Calculated properties

r2SCAN gives Au2 Dy2 In1 (space group P4/mbm, tetragonal) an unscreened Drude plasma frequency ħω_p of 4.00 eV, an unscreened plasma energy (minimum over polarisation directions) of 3.05 eV, a lowest plasmon energy ħω_pl of 11.57 eV, a Q_LSP (−ε′/ε″) at 633 nm of 0.63, a solar-weighted absorptance of an optically thick sample of 38 % and a luminous transmittance T_lum for a 10 nm thin film of 36 %.

r²SCAN+rVV10 gives C15H16N4O2 (space group P-1, triclinic) a shortest H–O distance of 0.97 Å, a shortest C–H distance of 1.08 Å and a shortest C–N distance of 1.31 Å.

r²SCAN+rVV10 gives Hf1 S4 Te1 (space group P2/m, monoclinic) a G of 23.6 GPa, a Young's modulus of 57.9 GPa, a Poisson ratio (ν) of 0.23, a ρ of 5.08 g/cm³, a bulk modulus under hydrostatic loading of 26.2 GPa and an elastic anisotropy index Aᵁ of 5.2.

r2SCAN predicts that Cr1 Fe1 Ti1 V1 (space group P4mm, tetragonal) has a Fermi-level DOS projected onto Ti 3d orbitals (per eV per Ti atom) of 0.65, a Fermi-level DOS projected onto V 3d orbitals (per eV per V atom) of 0.46, a Fermi-level DOS projected onto Cr 3d orbitals (per eV per Cr atom) of 0.62 and a Fermi-level DOS projected onto Fe 3d orbitals (per eV per Fe atom) of 0.50.